indium nitride, vanadium atom occupying an In lattice site, charge +2, no free-carrier scattering, 1e20 defects/cm³
functional: r2SCAN + T-matrix and Boltzmann transport
remark: this method missed its lab check on dopants that give free carriers; the defect's scattering is probably a little low; the change in the bonds probably reaches beyond the atoms calculated
average phonon-defect relaxation rate 1/τ at 0.5 THz, force-constant change only: 0.0089 ns⁻¹
average phonon-defect relaxation rate 1/τ at 1 THz, force-constant change only: 0.18 ns⁻¹
average phonon-defect relaxation rate 1/τ at 1.5 THz, force-constant change only: 1.2 ns⁻¹
average phonon-defect relaxation rate 1/τ at 2 THz, force-constant change only: 5.6 ns⁻¹
average phonon-defect relaxation rate 1/τ at 3 THz, force-constant change only: 43 ns⁻¹
average phonon-defect relaxation rate 1/τ at 4 THz, force-constant change only: 65 ns⁻¹

(111) facet of MgO, hydroxylated to 13.1 bridging OH per nm², reacted acetylacetone (enol) (split into C5H7O2 (with no bond to the surface) and H (on O)), coverage 1.09 per nm²
functional: r2SCAN on r2SCAN+rVV10 geometries
remark: other products may be lower
adsorbate-induced vacuum level shift relative to the adsorbate-free surface: 1.08 eV

amorphous Ga-Zn mixed oxide with a molar Ga-to-Zn ratio of 5:1, O atom (neighbours Ga at 1.84 Å (which has 4 O), Ga at 1.87 Å (4 O), Ga at 1.97 Å (5 O); 3.14 Å from the defect) at an O vacancy (charge +2; the missing O was bonded to 3 Ga; nearest metals Ga at 1.5 Å, Ga at 2.0 Å, Ga at 2.8 Å, Ga at 3.0 Å and Ga at 3.4 Å), 1 eV broadening, energy scale calibrated to ZnO's measured peak
functional: LAK with a full core hole on r2SCAN geometries
remark: not checked against measurements; a learned potential made the glass
oxygen K-edge photoabsorption cross section at peak 1 of 3: 1.07 Mb
O K-edge XAS intensity at the top of peak 2 of 3 (as a cross section): 0.94 Mb
O K-edge NEXAFS cross section at the 3rd of 3 maxima: 0.93 Mb

reaction Mo(CH2CHCH2)Cp(CO)2* → Mo(CH2CHCH2)Cp(CO)* + CO* on Mo(110) precovered with 11.4 H per nm², 1.75 nm² cell
functional: RPBE//rev-vdW-DF2
remark: the barrier may be far too high, as the top wasn't joined to the reactant; no saddle, as the path falls straight to the products
apparent activation energy along the proposed path, relative to the reactant in the gas phase: 0.26 eV

zinc blende AlN with Li on 2.08% of the cation sites and Si on 4.17% of the cation sites, stress-free, one quasi-random Al45Si2LiN48 cell
functional: r2SCAN
remark: not checked against measurements
a-axis lattice parameter: 4.365 angstrom

abstraction reaction WO2Cl2 + GeH3 → WO2Cl + GeH3Cl in the gas phase
functional: CCSD(T)//ωB97X-D3(BJ)
remark: the same calculation in ωB97M-V missed its lab check on transition metals' reaction enthalpies; strong spin-orbit coupling is left out
enthalpy change from reactants to products at 298 K: 36.1 kJ/mol

amorphous In-Ga-Zn oxide (In:Ga:Zn = 3:2:1), O atom (bonded to 2 In, 1 Ga and 1 Zn; 3.54 Å from the defect) at an O vacancy holding two H (charge +2; as one H on metal and a hydroxyl; the missing O was bonded to 2 In and 2 Ga; nearest metals Ga at 1.7 Å, In at 2.3 Å, In at 2.4 Å, Ga at 2.6 Å and In at 3.5 Å)
functional: r2SCAN
remark: such values missed their lab check; a learned potential made the glass
¹⁷O quadrupole coupling C_Q (eQV_zz/h): 2.98 MHz
ηQ: 0.62

the first intermediate in the aqueous cleavage of the Si-O bond of Si(OH)3-OSi(OH)2F (a cluster model of SiO2) by HF, 3 further explicit waters, etchant at 1 mol/L, associative path; at this point: adduct
functional: ωB97M-V/SMD//B3LYP-D4
Wiberg bond order (WBO) of the silicon–oxygen bond to the leaving group: 0.53
IAO charge on the central Si atom: 1.92 e
IAO-derived partial atomic charge on the O being displaced: -1.05 e
Wiberg index of the Si–F bond just formed: 0.48